{"formula": "Sc4As2SeS", "sg": "P2/m", "xc": "DFT-LDA", "N(E) within ~0.4 eV of EF [states/eV per atom]": 0.413}
{"formula": "AlInLa", "sg": "Pnma", "case": "neutral antisite In on the La sublattice (In_{La}), 24 atoms/cell", "xc": "DFT (PBEsol)", "N(E) within ~0.4 eV of EF [states/eV per atom]": 0.647}
{"formula": "Ga4PtRu2", "sg": "I4/mmm", "xc": "WC", "N(E) within ~0.4 eV of EF [states/eV per atom]": 0.422}
{"formula": "Co5Si3", "sg": "P6_3/mcm", "xc": "HSE06 hybrid DFT", "N(E) within ~0.4 eV of EF [states/eV per atom]": 0.272, "spin polarisation near the Fermi level [%]": -48.52, "highest spin moment of any atom [μB]": 1.563}
{"formula": "HfMoSe8Zr2", "sg": "C2/m", "xc": "rev-vdW-DF2", "N(E) within ~0.4 eV of EF [states/eV per atom]": 0.487}
{"formula": "AsGa2In2N3", "sg": "R3m", "case": "neutral missing N atom (V_{N}) (next to 1 Ga), 32 atoms/cell", "xc": "r2SCAN+rVV10", "N(E) within ~0.4 eV of EF [states/eV per atom]": 0.119}
{"formula": "Cu2GeSSe2", "sg": "Cm", "xc": "DFT (PBEsol)", "N(E) within ~0.4 eV of EF [states/eV per atom]": 0.243}
{"formula": "Ba3LaO12Ti4", "sg": "P4/mmm", "case": "Cs replacing Ba (Cs_{Ba}) (site 2 of 3), 1/6 substitution", "xc": "DFT (PBEsol)", "remark": "doubtful: this method may have relaxed the cell to another structure than the given one", "N(E) within ~0.4 eV of EF [states/eV per atom]": 0.159}
{"formula": "ordered Mg0.5Zn0.5La2", "sg": "P4/mmm", "case": "Ca replacing Mg (Ca_{Mg}), 1/4 substitution", "xc": "r2SCAN meta-GGA", "N(E) within ~0.4 eV of EF [states/eV per atom]": 1.220}
{"formula": "Hf3N6TaZr2", "sg": "P3m1", "case": "P replacing N (P_{N}) (site 1 of 6), 16.7% P doping", "xc": "HSE06 hybrid DFT", "N(E) within ~0.4 eV of EF [states/eV per atom]": 0.234}
{"formula": "B8 AlAs", "case": "S replacing As (S_{As}), 1/18 substitution", "xc": "HSE06 hybrid DFT", "remark": "doubtful", "N(E) within ~0.4 eV of EF [states/eV per atom]": 0.083}
{"formula": "YbOs2", "sg": "P63/mmc", "case": "neutral Os vacancy (12-fold site), 36-atom cell", "xc": "MS-PBEl", "N(E) within ~0.4 eV of EF [states/eV per atom]": 0.953}
{"formula": "Pt4Pd3Al", "sg": "I4/mmm", "case": "neutral Pd vacancy (next to 4 Al and 8 Pt), 32-atom cell", "xc": "SG4", "N(E) within ~0.4 eV of EF [states/eV per atom]": 1.019}
{"formula": "Ba3Nb4O12", "sg": "Im-3m", "xc": "BLYP", "remark": "doubtful", "N(E) within ~0.4 eV of EF [states/eV per atom]": 0.177}
{"formula": "MoNbRu6", "sg": "P4/mmm", "case": "Zr replacing Nb (Zr_{Nb}), 1/4 substitution", "xc": "DFT (PBEsol)", "N(E) within ~0.4 eV of EF [states/eV per atom]": 1.063}
{"formula": "AuInSn", "sg": "Cm", "case": "neutral Sn interstitial (Sn_{i}), 36 atoms/cell", "xc": "r2SCAN+rVV10", "N(E) within ~0.4 eV of EF [states/eV per atom]": 0.325}